Relaxed structures from a DFT study of CH3CH2O adsorbed on Ru(0001) precovered with 11.8 F per nm²

They can include metastable forms and reference structures, such as a clean host or a free molecule. Learned potentials proposed many of the starting structures, and made any amorphous part.

A slab (C2F12H5ORu64), relaxed in rev-vdW-DF2 with the first 32 atoms held:
84
Lattice="10.8425 0 0 -5.4212 9.3898 0 0 0 25" pbc="T T F"
Ru 0 1.565 6
Ru 2.711 1.565 6
Ru 5.421 1.565 6
Ru 8.132 1.565 6
Ru -1.355 3.912 6
Ru 1.355 3.912 6
Ru 4.066 3.912 6
Ru 6.777 3.912 6
Ru -2.711 6.26 6
Ru 0 6.26 6
Ru 2.711 6.26 6
Ru 5.421 6.26 6
Ru -4.066 8.607 6
Ru -1.355 8.607 6
Ru 1.355 8.607 6
Ru 4.066 8.607 6
Ru 1.355 0.783 8.138
Ru 4.066 0.783 8.138
Ru 6.777 0.783 8.138
Ru 9.487 0.783 8.138
Ru 0 3.13 8.138
Ru 2.711 3.13 8.138
Ru 5.421 3.13 8.138
Ru 8.132 3.13 8.138
Ru -1.355 5.477 8.138
Ru 1.355 5.477 8.138
Ru 4.066 5.477 8.138
Ru 6.777 5.477 8.138
Ru -2.711 7.825 8.138
Ru 0 7.825 8.138
Ru 2.711 7.825 8.138
Ru 5.421 7.825 8.138
Ru -0.008 1.577 10.263
Ru 2.717 1.575 10.263
Ru 5.417 1.567 10.265
Ru 8.127 1.567 10.261
Ru -1.353 3.911 10.271
Ru 1.347 3.909 10.315
Ru 4.057 3.901 10.269
Ru 6.774 3.91 10.315
Ru -2.716 6.266 10.269
Ru 0.008 6.251 10.268
Ru 2.699 6.262 10.262
Ru 5.427 6.263 10.258
Ru -4.062 8.592 10.26
Ru -1.351 8.604 10.269
Ru 1.362 8.603 10.262
Ru 4.063 8.615 10.316
Ru 4.025 0.737 12.301
Ru 1.313 0.773 12.288
Ru 6.758 0.778 12.321
Ru 9.467 0.875 12.324
Ru 5.325 3.084 12.343
Ru 8.207 3.084 12.339
Ru -1.369 5.496 12.324
Ru 4.1 5.469 12.297
Ru 6.769 5.575 12.328
Ru 0 7.816 12.306
Ru 5.502 7.762 12.341
Ru -2.686 7.872 12.322
Ru -0.093 3.097 12.371
Ru 2.808 3.072 12.393
Ru 1.383 5.58 12.385
Ru 2.65 7.752 12.358
O 1.35 3.911 13.625
F 6.833 3.889 13.747
F 4.076 8.65 13.746
F -1.393 2.42 13.996
F 4.054 2.668 14.043
F 2.036 6.691 14.042
F 6.64 6.963 13.979
F -2.169 9.168 13.983
F 0.891 0.766 14.162
F 6.831 0.875 14.223
F -1.432 5.385 14.237
F 4.296 5.405 14.202
F -0.105 7.851 14.194
C 1.408 4.169 15.13
H 2.37 4.684 15.247
H 0.571 4.864 15.289
H 2.124 2.214 15.736
H 0.342 2.414 15.832
C 1.309 2.917 15.945
H 1.406 3.245 16.994

A slab (C2F12H5ORu64), relaxed in rev-vdW-DF2 with the first 32 atoms held:
84
Lattice="10.8425 0 0 -5.4212 9.3898 0 0 0 25" pbc="T T F"
Ru 0 1.565 6
Ru 2.711 1.565 6
Ru 5.421 1.565 6
Ru 8.132 1.565 6
Ru -1.355 3.912 6
Ru 1.355 3.912 6
Ru 4.066 3.912 6
Ru 6.777 3.912 6
Ru -2.711 6.26 6
Ru 0 6.26 6
Ru 2.711 6.26 6
Ru 5.421 6.26 6
Ru -4.066 8.607 6
Ru -1.355 8.607 6
Ru 1.355 8.607 6
Ru 4.066 8.607 6
Ru 1.355 0.783 8.138
Ru 4.066 0.783 8.138
Ru 6.777 0.783 8.138
Ru 9.487 0.783 8.138
Ru 0 3.13 8.138
Ru 2.711 3.13 8.138
Ru 5.421 3.13 8.138
Ru 8.132 3.13 8.138
Ru -1.355 5.477 8.138
Ru 1.355 5.477 8.138
Ru 4.066 5.477 8.138
Ru 6.777 5.477 8.138
Ru -2.711 7.825 8.138
Ru 0 7.825 8.138
Ru 2.711 7.825 8.138
Ru 5.421 7.825 8.138
Ru 0.004 1.559 10.283
Ru 2.708 1.564 10.299
Ru 5.42 1.563 10.286
Ru 8.134 1.556 10.279
Ru -1.351 3.889 10.268
Ru 1.351 3.891 10.298
Ru 4.062 3.902 10.267
Ru 6.782 3.89 10.304
Ru 0.006 6.249 10.261
Ru -2.72 6.256 10.264
Ru 2.701 6.25 10.264
Ru 5.432 6.256 10.262
Ru -4.065 8.6 10.273
Ru -1.354 8.61 10.298
Ru 1.358 8.601 10.271
Ru 4.067 8.593 10.285
Ru 9.491 0.749 12.279
Ru 4.061 0.781 12.346
Ru 5.348 3.157 12.347
Ru -1.369 5.446 12.297
Ru 4.072 5.533 12.3
Ru 6.768 5.52 12.318
Ru 1.349 5.563 12.343
Ru -2.684 7.784 12.337
Ru -0.022 7.768 12.334
Ru 2.687 7.808 12.306
Ru 5.449 7.8 12.311
Ru 1.379 0.728 12.377
Ru 6.755 0.737 12.374
Ru -0.09 3.075 12.378
Ru 2.824 3.124 12.398
Ru 8.216 3.078 12.364
O 1.351 3.918 13.622
F 6.835 3.849 13.819
F 6.765 6.926 13.945
F -5.396 9.382 13.93
F 2.683 9.353 13.92
F 2.623 0.715 14.014
F 5.544 0.83 14.01
F -1.352 2.604 14.026
F 1.367 6.877 13.989
F -1.316 7.894 13.977
F 4.059 3.026 14.057
F -1.401 5.303 14.206
F 4.069 5.728 14.216
C 1.355 4.109 15.123
H 0.456 4.718 15.294
H 2.265 4.697 15.303
H 0.459 2.187 15.58
H 2.253 2.221 15.7
C 1.333 2.796 15.85
H 1.248 3.037 16.922

A slab (C2F12H5ORu64), relaxed in rev-vdW-DF2 with the first 32 atoms held:
84
Lattice="10.8425 0 0 -5.4212 9.3898 0 0 0 25" pbc="T T F"
Ru 0 1.565 6
Ru 2.711 1.565 6
Ru 5.421 1.565 6
Ru 8.132 1.565 6
Ru -1.355 3.912 6
Ru 1.355 3.912 6
Ru 4.066 3.912 6
Ru 6.777 3.912 6
Ru -2.711 6.26 6
Ru 0 6.26 6
Ru 2.711 6.26 6
Ru 5.421 6.26 6
Ru -4.066 8.607 6
Ru -1.355 8.607 6
Ru 1.355 8.607 6
Ru 4.066 8.607 6
Ru 1.355 0.783 8.138
Ru 4.066 0.783 8.138
Ru 6.777 0.783 8.138
Ru 9.487 0.783 8.138
Ru 0 3.13 8.138
Ru 2.711 3.13 8.138
Ru 5.421 3.13 8.138
Ru 8.132 3.13 8.138
Ru -1.355 5.477 8.138
Ru 1.355 5.477 8.138
Ru 4.066 5.477 8.138
Ru 6.777 5.477 8.138
Ru -2.711 7.825 8.138
Ru 0 7.825 8.138
Ru 2.711 7.825 8.138
Ru 5.421 7.825 8.138
Ru -0.002 1.57 10.272
Ru 2.705 1.571 10.268
Ru 5.411 1.571 10.256
Ru 8.142 1.569 10.26
Ru -1.353 3.903 10.267
Ru 1.355 3.913 10.312
Ru 4.058 3.914 10.268
Ru 6.772 3.911 10.315
Ru -2.723 6.267 10.262
Ru 0.009 6.263 10.267
Ru 2.706 6.259 10.272
Ru 5.432 6.255 10.265
Ru -4.056 8.601 10.265
Ru -1.357 8.612 10.315
Ru 1.356 8.596 10.26
Ru 4.07 8.605 10.269
Ru 9.456 0.74 12.31
Ru 1.337 0.767 12.324
Ru 6.743 0.801 12.295
Ru 4.046 0.867 12.318
Ru 5.338 3.105 12.318
Ru -1.34 5.468 12.297
Ru 4.07 5.502 12.324
Ru 5.421 7.826 12.306
Ru 2.732 7.874 12.309
Ru -0.1 3.077 12.363
Ru 2.79 3.084 12.375
Ru 8.216 3.09 12.351
Ru 1.352 5.59 12.364
Ru 6.807 5.568 12.368
Ru -2.774 7.753 12.368
Ru 0.077 7.772 12.351
O 1.355 3.912 13.624
F 6.741 3.874 13.764
F -1.339 8.656 13.763
F 4.052 2.354 13.967
F -1.365 2.584 14.018
F -3.406 6.662 14.034
F 1.144 6.932 14.018
F 3.208 9.102 13.972
F 1.391 0.844 14.237
F 6.41 0.994 14.174
F -1.198 5.386 14.202
F 4.033 5.421 14.236
F 5.324 7.884 14.189
C 1.169 4.02 15.145
H 0.198 3.539 15.308
H 1.084 5.1 15.305
H 2.345 2.311 15.772
H 3.241 3.878 15.765
C 2.275 3.392 15.937
H 1.997 3.556 16.992

A slab (C2F12H5ORu64), relaxed in rev-vdW-DF2 with the first 32 atoms held:
84
Lattice="10.8425 0 0 -5.4212 9.3898 0 0 0 25" pbc="T T F"
Ru 0 1.565 6
Ru 2.711 1.565 6
Ru 5.421 1.565 6
Ru 8.132 1.565 6
Ru -1.355 3.912 6
Ru 1.355 3.912 6
Ru 4.066 3.912 6
Ru 6.777 3.912 6
Ru -2.711 6.26 6
Ru 0 6.26 6
Ru 2.711 6.26 6
Ru 5.421 6.26 6
Ru -4.066 8.607 6
Ru -1.355 8.607 6
Ru 1.355 8.607 6
Ru 4.066 8.607 6
Ru 1.355 0.783 8.138
Ru 4.066 0.783 8.138
Ru 6.777 0.783 8.138
Ru 9.487 0.783 8.138
Ru 0 3.13 8.138
Ru 2.711 3.13 8.138
Ru 5.421 3.13 8.138
Ru 8.132 3.13 8.138
Ru -1.355 5.477 8.138
Ru 1.355 5.477 8.138
Ru 4.066 5.477 8.138
Ru 6.777 5.477 8.138
Ru -2.711 7.825 8.138
Ru 0 7.825 8.138
Ru 2.711 7.825 8.138
Ru 5.421 7.825 8.138
Ru -0.01 1.558 10.271
Ru 2.717 1.562 10.265
Ru 5.409 1.559 10.259
Ru 8.146 1.553 10.266
Ru -1.355 3.909 10.271
Ru 1.356 3.915 10.299
Ru 4.066 3.902 10.276
Ru 6.778 3.895 10.284
Ru -2.71 6.25 10.274
Ru 0.004 6.257 10.294
Ru 2.714 6.259 10.298
Ru 5.419 6.251 10.283
Ru -4.069 8.589 10.264
Ru -1.357 8.585 10.296
Ru 1.362 8.596 10.262
Ru 4.071 8.589 10.303
Ru 1.36 0.751 12.301
Ru 4.062 0.813 12.311
Ru 6.758 0.841 12.292
Ru 0.025 3.086 12.334
Ru 5.401 3.114 12.303
Ru 8.166 3.103 12.305
Ru 6.781 5.44 12.28
Ru 1.363 5.475 12.347
Ru -2.775 7.792 12.34
Ru 9.482 0.847 12.363
Ru 2.69 3.075 12.357
Ru -1.339 5.433 12.377
Ru 4.032 5.425 12.381
Ru 0.089 7.847 12.359
Ru 2.619 7.835 12.386
Ru 5.526 7.754 12.376
O 4.112 8.56 13.65
F -1.379 8.525 13.829
F 4.021 2.236 13.938
F -2.685 4.675 13.921
F 5.396 4.665 13.923
F 9.484 2.238 13.976
F 1.345 3.224 13.979
F -0.124 5.507 14.01
F 2.854 5.506 14.046
F -4.06 7.254 14.009
F 1.352 7.722 14.048
F 1.377 0.603 14.21
F 6.677 1.095 14.197
C 4.275 8.346 15.143
H 4.07 7.273 15.27
H 5.337 8.564 15.31
H 8.989 0.897 15.793
H 2.308 9.01 15.783
C 3.367 9.222 15.958
H 3.6 8.99 17.011

A slab (C2F12H5ORu64), relaxed in rev-vdW-DF2 with the first 32 atoms held:
84
Lattice="10.8425 0 0 -5.4212 9.3898 0 0 0 25" pbc="T T F"
Ru 0 1.565 6
Ru 2.711 1.565 6
Ru 5.421 1.565 6
Ru 8.132 1.565 6
Ru -1.355 3.912 6
Ru 1.355 3.912 6
Ru 4.066 3.912 6
Ru 6.777 3.912 6
Ru -2.711 6.26 6
Ru 0 6.26 6
Ru 2.711 6.26 6
Ru 5.421 6.26 6
Ru -4.066 8.607 6
Ru -1.355 8.607 6
Ru 1.355 8.607 6
Ru 4.066 8.607 6
Ru 1.355 0.783 8.138
Ru 4.066 0.783 8.138
Ru 6.777 0.783 8.138
Ru 9.487 0.783 8.138
Ru 0 3.13 8.138
Ru 2.711 3.13 8.138
Ru 5.421 3.13 8.138
Ru 8.132 3.13 8.138
Ru -1.355 5.477 8.138
Ru 1.355 5.477 8.138
Ru 4.066 5.477 8.138
Ru 6.777 5.477 8.138
Ru -2.711 7.825 8.138
Ru 0 7.825 8.138
Ru 2.711 7.825 8.138
Ru 5.421 7.825 8.138
Ru 0.004 1.578 10.305
Ru 2.703 1.565 10.291
Ru 5.424 1.567 10.284
Ru 8.136 1.563 10.297
Ru -1.354 3.906 10.273
Ru 1.353 3.897 10.292
Ru 4.059 3.906 10.276
Ru 6.776 3.904 10.3
Ru -2.721 6.245 10.263
Ru 0.012 6.247 10.266
Ru 2.713 6.249 10.273
Ru 5.43 6.247 10.26
Ru -4.068 8.597 10.264
Ru -1.355 8.59 10.268
Ru 1.362 8.607 10.268
Ru 4.071 8.608 10.287
Ru 4.056 0.741 12.28
Ru 6.779 0.758 12.322
Ru -1.363 5.543 12.306
Ru 4.086 5.48 12.319
Ru 6.788 5.474 12.34
Ru 1.367 5.573 12.349
Ru -2.725 7.84 12.295
Ru 0.006 7.83 12.3
Ru 2.696 7.808 12.317
Ru 5.42 7.78 12.321
Ru 1.362 0.709 12.369
Ru 9.516 0.747 12.357
Ru -0.106 3.142 12.392
Ru 2.806 3.077 12.392
Ru 5.365 3.116 12.356
Ru 8.198 3.143 12.382
O 1.368 3.925 13.636
F 6.769 2.552 13.886
F -0.062 9.283 13.923
F 2.82 9.365 13.924
F 0.07 0.949 13.973
F 4.002 2.659 14.04
F 1.491 6.868 13.989
F -2.852 9.121 13.975
F -1.396 3.097 14.064
F 4.002 5.441 14.22
F 6.826 5.382 14.226
F -1.244 5.809 14.208
F 5.391 7.769 14.209
C 1.375 4.122 15.138
H 0.483 4.74 15.314
H 2.291 4.706 15.302
H 2.196 2.167 15.599
H 0.41 2.286 15.779
C 1.36 2.82 15.884
H 1.494 3.076 16.948
